First-principles data

crystal; case; method; remark; result
pristine (001) facet of monoclinic-phase WO3; ordered monolayer of the carboxylic acid C13H26O2 (R-COOH → RCOO* + H*, R = dodecyl, H* on a surface anion), 3.69 molecules per nm², 2 per cell; rev-vdW-DF2; "not checked against measurements; protons moved, so the layer isn't quite the equation's product"; "per-molecule reaction energy ΔE_r (from the uncoated surface and gaseous reactant, ΔE_r < 0 favorable) -2.22 eV; energy change per unit area on reaction of the gas with the uncoated surface (negative if energy is released) -8.2 eV/nm²"
pristine (001) facet of monoclinic-phase HfO2; ordered monolayer of the thiol C2H6S (R-SH → RS* + H*, R = ethyl, H* on a surface anion), 3.79 molecules per nm², 1 per cell; optB88-vdW on rev-vdW-DF2 geometries; not checked against measurements; per-molecule reaction energy ΔE_r (from the uncoated surface and gaseous reactant, ΔE_r < 0 favorable) -1.62 eV
pristine TiN(100); ordered monolayer of the amine C8H19N (R-NH2 → RNH2*, R = octyl), 3.2 molecules per nm², 2 per cell; optB88-vdW on rev-vdW-DF2 geometries; not checked against measurements; per-molecule reaction energy ΔE_r (from the uncoated surface and gaseous reactant, ΔE_r < 0 favorable) -1.81 eV
bare Mo(110); ordered monolayer of the phosphonic acid C18H39O3P (R-PO(OH)2 → RPO3* + H2, R = octadecyl), 4.09 molecules per nm², 2 per cell; optB88-vdW on rev-vdW-DF2 geometries; not checked against measurements; per-molecule reaction energy ΔE_r (from the uncoated surface and gaseous reactant, ΔE_r < 0 favorable) -5.44 eV
bare W(110); ordered monolayer of the phosphonic acid C10H6F17O3P (R-PO(OH)2 → RPO3H* + ½ H2, R = 1H,1H,2H,2H-perfluorodecyl), 2.83 molecules per nm², 1 per cell; r2SCAN+rVV10 on rev-vdW-DF2 geometries; not checked against measurements; "per-molecule reaction energy ΔE_r (from the uncoated surface and gaseous reactant, ΔE_r < 0 favorable) -3.33 eV; work function of the unfunctionalized surface 5.03 eV"
TiO2 (anatase, (101) surface, no adsorbates); ordered monolayer of the thiol C2H6S (R-SH → RS* + H*, R = ethyl, H* on a surface anion), 3.45 molecules per nm², 2 per cell; BEEF-vdW on rev-vdW-DF2 geometries; "not checked against measurements; protons moved, so the layer isn't quite the equation's product"; per-molecule reaction energy ΔE_r (from the uncoated surface and gaseous reactant, ΔE_r < 0 favorable) -0.63 eV
bare Co(0001) surface; ordered monolayer of the thiol C11H24S (R-SH → RS* + ½ H2, R = undecyl), 4.76 molecules per nm², 1 per cell; optB88-vdW on rev-vdW-DF2 geometries; not checked against measurements; per-molecule reaction energy ΔE_r (from the uncoated surface and gaseous reactant, ΔE_r < 0 favorable) -2.87 eV
bare Ag(111) surface; ordered monolayer of the thiol C8H18S (R-SH → RS* + ½ H2, R = octyl), 5.56 molecules per nm², 2 per cell; optB88-vdW on rev-vdW-DF2 geometries; "not checked against measurements; without the metal adatoms that real thiolates bind"; per-molecule reaction energy ΔE_r (from the uncoated surface and gaseous reactant, ΔE_r < 0 favorable) -1.54 eV